Meep, on r2SCAN predicts that B1 Cu3 Se4 (I-42m) has a wire-grid polarizer extinction ratio at 193 nm of 33.1 dB and a TM transmittance of the wire-grid polarizer at 193 nm of 27 %.
Meep, on r2SCAN+rVV10 gives Ba6SnO2 (C2/m) a wire-grid polarizer extinction ratio at 193 nm of 3.0 dB and a TM transmittance of the wire-grid polarizer at 193 nm of 20 %.
Meep, on r2SCAN predicts that SmFeAl4 (Pmma) has a wire-grid polarizer extinction ratio at 193 nm of 15.0 dB and a TM transmittance of the wire-grid polarizer at 193 nm of 31 %.
Meep, on r2SCAN with the gap of HSE06 predicts that orthorhombic Sc<sub>2</sub>W<sub>3</sub>O<sub>12</sub> has a wire-grid polarizer extinction ratio at 193 nm of 19.8 dB and a TM transmittance of the wire-grid polarizer at 193 nm of 28 %.
an index that was given by hand predicts that chalcopyrite MgSiP<sub>2</sub> (gap: HSE06, wavelength: 193, period: 100, width: 30, height: 150) (remark: with an index that was given by hand) has a wire-grid polarizer extinction ratio at 193 nm of 22.3 dB, a TM transmittance of the wire-grid polarizer at 193 nm of 40 %, a refractive index n of the film at 193 nm of 1.76 and a thin-film extinction coefficient (k) at λ = 193 nm of 3.09.
Meep, on r2SCAN with the gap of HSE06 gives B2 Er2 Li2 O10 Te1 (P2<sub>1</sub>/c) a wire-grid polarizer extinction ratio at 193 nm of 4.8 dB and a TM transmittance of the wire-grid polarizer at 193 nm of 72 %.
Meep, on r2SCAN predicts that Au4Cd10As (R-3m) has a wire-grid polarizer extinction ratio at 193 nm of 2.6 dB and a TM transmittance of the wire-grid polarizer at 193 nm of 16 %.
Meep, on r2SCAN+rVV10 predicts that Bi1 Sc3 Te2 (Immm) has a wire-grid polarizer extinction ratio at 193 nm of 24.7 dB and a TM transmittance of the wire-grid polarizer at 193 nm of 28 %.
Meep, on r2SCAN predicts that YRhSn (P-62m) has a wire-grid polarizer extinction ratio at 193 nm of 16.8 dB and a TM transmittance of the wire-grid polarizer at 193 nm of 29 %.